Calculated properties

[DFT (r2SCAN)] Ta7In (Cmmm, orthorhombic): N(EF) including spin-orbit coupling = 0.75 per eV per atom
[DFT (r2SCAN)] Sr2Mg6Au3 (P-62m, hexagonal): N(EF) including spin-orbit coupling = 0.48 per eV per atom
[DFT (r2SCAN)] Hf5Rh6Au (Immm, orthorhombic): N(EF) including spin-orbit coupling = 0.48 per eV per atom
[DFT (r2SCAN)] AuZnIn4 (P4/mmm): N(EF) including spin-orbit coupling = 0.35 per eV per atom
[DFT (r2SCAN)] HfRhPt (P6_3/mmc, hexagonal): N(EF) including spin-orbit coupling = 0.56 per eV per atom, cohesive energy Ec including the spin-orbit interaction = 6.46 eV atom⁻¹
[DFT (r2SCAN)] ZrRhPtAu (Pmmm, orthorhombic): N(EF) including spin-orbit coupling = 0.09 per eV per atom
[r2SCAN+rVV10] CoNb4Te4 (Pbam, orthorhombic): N(EF) including spin-orbit coupling = 0.53 per eV per atom
[DFT (r2SCAN)] Ti2NiPdAu2Al2 (P-4m2, tetragonal): N(EF) including spin-orbit coupling = 0.58 per eV per atom
[DFT (r2SCAN)] Cu5Au6In (P2/m, monoclinic): N(EF) including spin-orbit coupling = 0.29 per eV per atom
[DFT (r2SCAN)] HfMn6Co6 (Immm, orthorhombic): N(EF) including spin-orbit coupling = 0.63 per eV per atom, cohesive energy Ec including the spin-orbit interaction = 4.17 eV atom⁻¹
[r2SCAN+rVV10] LaNiBi2 (P4/nmm, tetragonal): N(EF) including spin-orbit coupling = 0.72 per eV per atom
[DFT (r2SCAN)] YPd4Au7 (P-1, triclinic): N(EF) including spin-orbit coupling = 0.33 per eV per atom